Calculated properties

HoCuAs₂ (holmium copper arsenide) in P4/nmm was studied in r2SCAN, where its imaginary dielectric function ε2 (interband only) at 3 eV equals 13 and its imaginary dielectric function ε2 (interband only) at 5 eV equals 7.8.
Cs2RbI3 in P-3m1 was studied in r²SCAN+rVV10, where its density of states effective mass for electrons equals 0.35 mₑ, its effective conduction band density of states (300 K) equals 5.1e+18 cm^-3, its energy separation between the two lowest conduction bands equals 1.07 eV, its effective hole mass equals 2.8 mₑ, its hole DOS mass mdh equals 5.4 mₑ and its effective valence band density of states (300 K) equals 3.1e+20 cm^-3.
Within r2SCAN, As₃GeMgRh₆ in P6̄m2 is found to have a bare intraband plasma frequency ħω_p of 2.97 eV, a lowest bare plasma energy over all polarisations of 2.91 eV, a position of the lowest plasmon resonance of 20.16 eV, a fraction of incident sunlight absorbed by an opaque specimen of 47 %, a visible light transmittance of a 10 nm film of 25 % and a hyperbolic window width of 0.00 eV.
Within r²SCAN+rVV10, CuPS₅Ta in P1̄ is found to have an elastic stiffness C45 of 0.5 GPa, an elastic stiffness C46 of 1.3 GPa and an elastic stiffness C56 of 4.1 GPa.
Within r²SCAN+rVV10, Cs₂Cu₂HgCl₆ (cesium copper mercury chloride) in C2/m is found to have an electron effective mass along b of 0.22 mₑ, an effective mass of electrons at an angle of 13° to the normal of the ab plane of 0.33 mₑ and an effective mass of electrons at an angle of 13° to the crystallographic a axis of 0.40 mₑ.
CrO₆TeZn in P3̄1c was studied in r²SCAN shifted to the HSE06 gap, where its ordinary refractive index at 589 nm equals 2.62 and its index of refraction along c at a wavelength of 589 nm equals 2.28.
Within r²SCAN+U shifted to the HSE06 gap, Fe₃Mn₃O₁₆P₄ in P2₁ is found to have a refractive index at 589 nm for light polarized along b of 1.75, an index of refraction at 35° to the a-axis for a wavelength of 589 nm of 1.75 and a principal index of refraction at λ = 589 nm with vibration direction 25° from c of 1.76.
Within r²SCAN+rVV10, Sr₅Au₂N₂ (strontium gold nitride) in C2/m is found to have a per-atom electron population of the occupied Au(5d) states of 9.9, a normalized first moment of the occupied Au 5d projected density of states about EF of -4.62 eV, a per-atom electron population of the occupied N(2p) states of 4.8 and a normalized first moment of the occupied N 2p projected density of states about EF of -1.28 eV.
the Ca-Pd-Cu compound Ca₈Pd₂Cu in Cm was studied in r2SCAN, where its absolute value of the nuclear quadrupole coupling constant of copper equals 6.88 MHz and its frequency of the uppermost Cu NQR line equals 3.92 MHz.
Within HSE06, Al₂BiSb (aluminum bismuth antimonide) in I4̄2d is found to have a calculated minimum direct band gap of 1.27 eV, a calculated band gap including spin-orbit coupling of 0.85 eV and a calculated smallest direct gap including spin–orbit coupling (SOC) of 0.85 eV.
Mn₃NbO₈ (manganese niobium oxide) in Cc was studied in r²SCAN+U, where its mass density equals 4.76 g/cc.
the La-Pt-Zn compound La₈PtZn₂ in C2/m was studied in r2SCAN, where its per-atom electron population of the occupied La(5d) states equals 2.4, its normalized first moment of the occupied La 5d projected density of states about EF equals -1.25 eV, its per-atom electron population of the occupied La(4f) states equals 0.1, its normalized first moment of the occupied La 4f projected density of states about EF equals -1.03 eV, its per-atom electron population of the occupied Pt(5d) states equals 8.9 and its normalized first moment of the occupied Pt 5d projected density of states about EF equals -3.56 eV.